Ga$_{4}$TeSe$_{2}$S (P3m1, No. 156), bismuth substitutional on tellurium (BiTe), site fraction 1/4 | PBE+D3(BJ) (remark: doubtful: the moment doesn't fit the electron count, so bands are partly filled on this k-mesh) | net magnetic moment of the simulation cell (spin only) 0.555 μB | maximum spin magnetic moment on a single atom 0.101 μB